DFT results

Calculations on HfCl4 adsorbed on a full inhibitor layer of trimethoxy(propyl)silane (bound by Si(nPr)(OMe)3 + H* → SiC5H13O2* + CH4O; 2.8 per nm²) on amorphous SiO2 with 4.1 OH per nm² (1.45 nm² cell, gas at 10 Pa) with transition-state theory on r2SCAN+rVV10 (remark: not checked against measurements; one patch of a glass that a learned potential made; the slab has a lower form; with estimated vibrations) yield a base-10 logarithm of the equilibrium fractional coverage of the intact adsorbate at 250 °C, without reactions of -5.7.